Task: estimate the PET-OMat-S (machine-learned potential) result for Mg2TiCu (I4/mmm, no. 139).
Answer: polycrystalline shear modulus in the Voigt-Reuss-Hill approximation 38.75 GPa, Young's modulus (Voigt–Reuss–Hill average) 97.35 GPa, second-order elastic constant C11 112.3 GPa, second-order elastic constant C12 36.25 GPa, second-order elastic constant C13 54.73 GPa and second-order elastic constant C33 83.66 GPa

Q: What does HSE06 give for MnCo3Ga4 (P4/mmm) (remark: doubtful)?
A: The polycrystalline shear modulus in the Voigt-Reuss-Hill approximation is 58.41 GPa, the Young's modulus (Voigt–Reuss–Hill average) is 145.9 GPa, the second-order elastic constant C11 is 162.1 GPa, the second-order elastic constant C12 is 69.90 GPa, the second-order elastic constant C13 is 67.14 GPa and the second-order elastic constant C33 is 142.0 GPa.

Q: What does PET-MAD-S 1.6 (machine-learned potential) give for KGeH3 (P21/m, no. 11)?
A: The polycrystalline shear modulus in the Voigt-Reuss-Hill approximation is 7.16 GPa, the Young's modulus (Voigt–Reuss–Hill average) is 17.53 GPa, the ν_VRH is 0.223, the polycrystalline longitudinal sound velocity is 3.027 km s⁻¹, the speed of sound (shear waves, polycrystal) is 1.807 km s⁻¹ and the θ_D from elastic constants is 229.9 K.

Q: What does PET-OMat-S+D3(BJ) (machine-learned potential) give for Al3GaSe2S2 (Pm, no. 6)?
A: The polycrystalline shear modulus in the Voigt-Reuss-Hill approximation is 18.28 GPa, the Young's modulus (Voigt–Reuss–Hill average) is 45.86 GPa, the frequency of the highest optical mode at Γ in the computed cell is 461.8 cm-1, the mixing enthalpy with respect to P2/m Ga2SeS and P2/m Al2SeS is -9.927 meV per atom and the ν_VRH is 0.254.

Q: What does MACE-MPA-0+D3(BJ) (machine-learned potential) give for CsLiSeO4 (F-43m, no. 216)?
A: The polycrystalline shear modulus in the Voigt-Reuss-Hill approximation is 13.57 GPa, the Young's modulus (Voigt–Reuss–Hill average) is 35.58 GPa, the second-order elastic constant C11 is 40.73 GPa, the second-order elastic constant C12 is 26.74 GPa, the second-order elastic constant C44 is 21.10 GPa and the ν_VRH is 0.311.

Task: estimate the PET-OMat-S (machine-learned potential) result for Au2GeSSe2 (Cmc21, no. 36) (remark: doubtful: it relaxed to a cell whose proportions differ from the given one's by over 8%).
Answer: polycrystalline shear modulus in the Voigt-Reuss-Hill approximation 4.58 GPa, Young's modulus (Voigt–Reuss–Hill average) 10.97 GPa, ν_VRH 0.199, polycrystalline longitudinal sound velocity 1.441 km s⁻¹, speed of sound (shear waves, polycrystal) 0.883 km s⁻¹ and θ_D from elastic constants 92.43 K

Q: What does PET-OMAD-S (machine-learned potential) give for ZrTiAu (Imma, no. 74)?
A: The polycrystalline shear modulus in the Voigt-Reuss-Hill approximation is 50.05 GPa, the Young's modulus (Voigt–Reuss–Hill average) is 133.1 GPa, the ν_VRH is 0.330, the polycrystalline longitudinal sound velocity is 4.400 km s⁻¹, the speed of sound (shear waves, polycrystal) is 2.219 km s⁻¹ and the θ_D from elastic constants is 281.1 K.

Task: estimate the PET-MAD-S 1.6+D3(BJ) (machine-learned potential) result for Li2CaMgBrCl5 (P1, no. 1).
Answer: polycrystalline shear modulus in the Voigt-Reuss-Hill approximation 17.19 GPa, Young's modulus (Voigt–Reuss–Hill average) 44.02 GPa, frequency of the highest optical mode at Γ in the computed cell 324.8 cm-1, mixing enthalpy with respect to R3 Li2CaMgCl6 and R3 Li2CaMgBr6 0.328 meV per atom, ν_VRH 0.281 and polycrystalline longitudinal sound velocity 4.701 km s⁻¹